[r2SCAN+rVV10] amorphous SiO₂ surface bearing 4.1 OH groups per nm², reaction O-H* + MoCl5 → O-MoCl4* + HCl at a full inhibitor layer of pivalic acid (bound by tBuCOOH + OH* → C5H9O2* + H2O; 2.8 per nm²), simulation cell cross-section 1.45 nm² (remark: one patch of a glass that a learned potential made; the slab has a lower form): partial charge of the reacting O atom at the transition state from Bader analysis = -1.40 e, partial charge of the reacting H atom at the transition state from Bader analysis = 0.44 e, partial charge of the reacting Mo atom at the transition state from Bader analysis = 2.22 e, partial charge of the reacting Cl atom at the transition state from Bader analysis = -0.33 e